First-principles data

r2SCAN+rVV10 gives ZrO₂ (polar orthorhombic Pca2₁) doped with Y on 12.5% of the cation sublattice and charge-balanced by vacancies on 3.12% of O sites ((001) film at +2% biaxial strain, one quasi-random Zr28Y4O62 cell, uniform polarization reversal with the polar and spacer layers swapping roles) (remark: a more distorted form of the stress-free polar phase is lower) a V‡ per cation site of 35.60 Å³ and a theoretical bandgap energy (at the transition state) of 3.93 eV.
hybrid DFT (HSE06) gives the Al(Hf)-Hᵢ complex in ordered Hf₀.₅Zr₀.₅O₂ (Pc, monoclinic) (polar orthorhombic phase, Hf and Zr in alternate (001) planes, charge -1, spin 1/2, about C1 symmetry, nucleus: O with 2 Hf at 2.03 to 2.16 Å and 1 Zr at 2.12 Å, 3.52 Å from the atom with the most spin) (remark: this charge is never the stable one) a ¹⁷O HFC principal value A_ii (lowest in magnitude) of -17.0 MHz, a ¹⁷O principal hyperfine coupling constant (middle by magnitude) of -17.1 MHz, a principal component of A(¹⁷O) with the largest absolute value of -26.5 MHz and a core contribution to the ¹⁷O Fermi contact term of 2.11 MHz.
RPBE//rev-vdW-DF2 predicts that Si₃H₈(ads) → SiH₃SiH₂SiH₂(ads) + H(ads) on Si-terminated CoSi₂(111) at an EtCp precoverage of 3.4 nm⁻² (1.49 nm² cell) (remark: the layer has a lower arrangement that the search missed; the barrier may be too high, as the path starts above the reactants' lowest state) has an apparent activation barrier, referenced to the gas-phase reactant of 2.78 eV.
hybrid DFT (HSE06) predicts that N_O with added F near the a-HfO₂/a-In₂O₃ interface (2.3 Å into the amorphous In2O3 from interface 1) (remark: one site in one model; its depth differs with its charge) has an integrated spin density in charge state +5 of 1 μB and a largest atomic Hirshfeld spin population, on N, charge state +5 of 0.44 μB.
HSE06 (relaxed in HSE06) predicts that H_O (one H on an O site) in amorphous In-Sn-Zn oxide with In:Sn:Zn = 1:1:1 (9 sampled sites that can trap electrons, Fermi level at the conduction band minimum) (remark: a learned potential made the glass; not checked against measurements) has a proportion of sites with a stable charge of +1 of 100 %.
DFT (r2SCAN) gives an O atom (bonded to 1 Ga and 3 Zn; 3.90 Å from the defect) at interstitial H (charge -1; as a hydroxyl; nearest metals Ga at 2.2 Å, Ga at 2.2 Å, Zn at 2.4 Å, Ga at 2.9 Å and Ga at 3.1 Å) in amorphous Ga-Zn oxide (Ga:Zn = 2:1) (remark: not checked against measurements; a learned potential made the glass; metals trap two of the electrons; without the cell's charged background, about 0.2 eV higher per unit of positive charge; with the core hole its sign may differ) an initial-state contribution to the O 1s binding energy shift from the average over O atoms in the defect-free film of 0.34 eV and an initial-state O 1s core-level binding energy shift relative to the same atom in the defect-free structure of 0.21 eV.
DFT (r2SCAN) gives an In atom (bonded to 6 O; 3.85 Å from the defect) at an O vacancy with one H 2.1 Å away (charge -1; as H on metal; the missing O was bonded to 2 Ga and 1 Zn; the metals nearest to the vacant site are Ga at 1.4 Å, Ga at 1.4 Å, Zn at 2.1 Å, In at 3.1 Å and Zn at 3.1 Å) in amorphous oxide with a metal composition of In:Ga:Zn = 1:1:2 (remark: such values missed their lab check, which had only other elements; a learned potential made the glass; metals trap two of the electrons, and in HSE06 such forms are almost never as stable as charge +1) a ¹¹⁵In nuclear quadrupole coupling constant (C_Q) of 311 MHz and an EFG asymmetry parameter η of 0.36.
r2SCAN on HSE06 geometries predicts that the Sr(Hf)-Sr(Hf) complex in HfO₂ (Pca2₁, orthorhombic) (charge -1, spin 1/2, about C1 symmetry, nucleus: Sr with 8 O at 2.31 to 3.12 Å, part of the defect, 3.35 Å from the atom with the most spin) (remark: the electron may be partly the host's own; the isotropic part lacks core polarization) has an isotropic HFC of ⁸⁷Sr of 0.07 MHz and a dipolar hyperfine coupling constant T of ⁸⁷Sr (A∥ = a_iso + 2T) of -0.05 MHz.